Mn$_{2}$FeAl (No. 123) by PBEsol+DMFT → largest lasting moment of a d shell in the paramagnet 1.894 μB, largest instantaneous moment of a d shell 2.618 μB
CuMn$_{2}$InS$_{4}$ (No. 121), at the lattice parameters of CuMn$_{2}$InSe$_{4}$ by DFT-HSE06 → lowest optical phonon at the zone centre (negative if imaginary) 41.87 cm⁻¹